Simulation summary

decomposition of adsorbed Si(CH₃)₃(OH) to adsorbed Si(CH₃)₂(OH) and adsorbed CH₃ on the W(110) surface by rev-vdW-DF2 (remark: this method missed its lab check) => activation barrier from the adsorbed reactant 0.82 eV, energy of the transition state relative to the gas-phase reactant -0.24 eV
SiH₂I₂* ⟶ SiH₂I* + I* on a 5.9 nm⁻² I-precovered, Si-terminated Mo₃Si(110) surface, periodic surface cell of 1.35 square nanometres by r²SCAN+rVV10//rev-vdW-DF2 (remark: the same calculation in rev-vdW-DF2 missed its lab check on clean surfaces' barriers; only an estimate, as no saddle converged) => activation barrier from the adsorbed reactant 1.94 eV, reverse activation barrier from the separately adsorbed products 0.57 eV
SrTiO₃ in the cubic Pm-3m structure with 2.08% of the O atoms replaced by H (1.0×10²¹ cm⁻³), periodic dopants in charge state q = 0, undoped lattice parameters from r2SCAN, w/o SOC by r2SCAN meta-GGA (remark: not checked against measurements) => shift of the valence band edge on doping (aligned at the host's cores) -0.066 eV, spectral weight kept by the valence band edge 94 %, share of the valence band edge on H 0.0 %, shift of the conduction band edge on doping (aligned at the host's cores) 0.085 eV, spectral weight kept by the conduction band edge 99 %, share of the conduction band edge on H 0.0 %
cubic Cu in Fm-3m, decohesion at a (100) layer of interstitial boron atoms, 1 B per 4 primitive in-plane unit cells (planar density 3.92 × 10¹⁴ cm⁻²), electrically neutral cell, fracture plane between layers initially 1.79 Å apart by PBEsol on rescaled r²SCAN geometries (remark: not checked against measurements) => change in the relaxed work of separation per B atom (its segregation energy from the crystal to the new surface, negative if it embrittles) -0.81 eV, relative change in the relaxed work of separation (from the pure crystal's) -14.1 %, relaxed work of separation (both faces together) 3.13 J/m²
monoclinic ZrO₂, Ti incorporated on the Zr sublattice complexed with Y incorporated on the Zr sublattice (TiZr–YZr), charge -1, atom: Y with 7 O at 2.17 to 2.36 Å, part of the defect by HSE06 ΔSCF on r²SCAN geometries (remark: such values missed their lab check, which had only other elements) => core-level Y 3d binding-energy shift (relative to Y on Zr's site at charge -1) 0.21 eV
NiSi in Pnma, interstitial P, most stable site, P taken from P2 gas by RPBE on rescaled r²SCAN geometries (remark: not checked against measurements; the lowest interstitial has a host atom off its site, which may take a high barrier to reach; in the undisturbed crystal it would dissolve less, bind to vacancies much more strongly and perhaps move faster) => solution energy (without zero-point energy) 1.87 eV, solution energy (with zero-point energy from r2SCAN) 1.91 eV
Si_2O≡Si dangling bond near the Si(001)/Al₂O₃ interface, 0.6 Å into the Si from interface 1, the upper (001) face of Si against Al2O3, total charge 0, reaction: among the atoms of Si-H + HCl, a step that breaks Si-H and O-H and forms Si-Cl, Al-O and H-H by HISS (remark: one path at one site in one model; a more direct path may be much lower; not checked against measurements) => forward barrier 1.37 eV
bare Ta(110), C atom (bonded to 3 F and C; one of 2 alike) of intact adsorbed hexafluoroacetylacetone (enol), coverage 0.81 per nm² by PBEsol ΔSCF on r²SCAN+rVV10 geometries (remark: not checked against measurements) => core-level C 1s binding-energy shift (relative to C bonded to 3 F and C in gaseous Hhfac, a mean over 2 such atoms, after adding the adsorbate-free surface's work function) -2.41 eV
gaseous ZrCl3(dmae), name: trichloro(2-dimethylaminoethoxo)zirconium by binary-encounter-Bethe (BEB) theory on Hartree-Fock orbitals with an ωB97M-V threshold (remark: not checked against measurements) => total electron-impact ionization cross section at 12 eV 0.230 Å², total electron-impact ionization cross section at 15 eV 2.47 Å², total electron-impact ionization cross section at 20 eV 8.00 Å², total electron-impact ionization cross section at 30 eV 16.3 Å², total electron-impact ionization cross section at 50 eV 23.6 Å², total electron-impact ionization cross section at 70 eV 25.4 Å²
V_O near the Al₂O₃/Al₀.₂₅Ga₀.₇₅N(0001) interface, Al₂O₃/Al₀.₂₅Ga₀.₇₅N interface #1 (Ga-polar, (0001)), 3.1 Å on the amorphous Al₂O₃ side, bonded to 3 Al by HSE06 hybrid DFT (remark: one site in one model; a metastable level; not converged with the cell's size; a lower structure may be missing; this method missed its lab check) => transition level above valence band of Al0.25Ga0.75N (+2/+1) 3.39 eV, transition level below conduction band of Al0.25Ga0.75N (+2/+1) 0.33 eV, transition level above valence band of amorphous Al2O3 (+2/+1) 3.86 eV, transition level below conduction band of amorphous Al2O3 (+2/+1) 1.58 eV
gaseous CoCp(CO)(NMe3), name: carbonyl(cyclopentadienyl)(trimethylamine)cobalt by ωB97M-V//ωB97X-D3(BJ) (remark: not checked against measurements; spin-contaminated) => anion vertical detachment energy (the anion is in loosely held pieces) 1.42 eV
HF₂⁻-induced splitting of SiF₃-OSi(OH)₃ (SiO₂ model cluster) at its Si–O bond under aqueous conditions, associative attack at 1 molar etchant, with 2 more water molecules included explicitly by LC-ωPBE-D3(BJ)/SMD//B3LYP-D4 (remark: this method missed its lab check; the vibrations don't confirm a saddle) => Gibbs energy of the first transition state relative to the separated reactants (Si-F forms, 25 °C) 14.4 kJ/mol
InGaZnO4 (R3m) with Tl on 6.25% of the Zn sites (7.7×10²⁰ cm⁻³), crystal with Ga and Zn in separate layers, periodic array of neutral dopants, at the undoped r2SCAN lattice, no spin-orbit coupling by LAK on r²SCAN geometries (remark: not checked against measurements) => shift on doping of the lowest level into which the conduction band edge splits -0.189 eV, spectral weight of the lowest level into which the conduction band edge splits 92 %, shift on doping of the second-lowest level into which the conduction band edge splits 1.355 eV, spectral weight of the second-lowest level into which the conduction band edge splits 8 %
cubic ordered Ga₀.₈₇₅Al₀.₁₂₅As in F-43m, Ge incorporated on the As sublattice (GeAs), ordered alloy, 16e, Ga×4 at 2.46 Å on average, optimal growth conditions for the defect, Δμ_Ge = 0 eV, Δμ_As = -0.9 eV (elemental reference) by r²SCAN with HSE06 band edges (remark: not checked against measurements) => formation energy with Fermi level at valence band top (charge -1) 0.90 eV, formation energy with Fermi level in mid gap 0.16 eV
the reaction Al(N(CH3)2)3* → Al(N(CH3)2)2* + N(CH3)2* on Al/Sc-terminated Al3Sc(111) precovered with 7.9 Br per nm², 2.03 nm² cell by r²SCAN+rVV10//rev-vdW-DF2 (remark: the same calculation in rev-vdW-DF2 missed its lab check on clean surfaces' barriers; the surface itself rearranges; the layer rearranges into a higher form than its reference, and a lower one may exist; only an estimate, as no saddle converged) => activation barrier from the adsorbed reactant 2.18 eV, energy of the transition state relative to the gas-phase reactant 1.42 eV
α-cristobalite SiO2(101) with 4.9 single silanols per nm², C atom (in C16H41N4Nb; bonded to 2 H, N and C; C-N 1.50 Å, C-C 1.51 Å) of reacted Nb(NtBu)(NEt2)3 (turned into C16H41N4Nb (with H2 from the slab, on O)), coverage 0.61 per nm² by HSE06 ΔSCF on r²SCAN+rVV10 geometries (remark: not checked against measurements; other products may be lower) => core-level C 1s binding-energy shift (relative to C bonded to 2 H, N and C in gaseous Nb(NtBu)(NEt2)3, a mean over 6 such atoms) 0.07 eV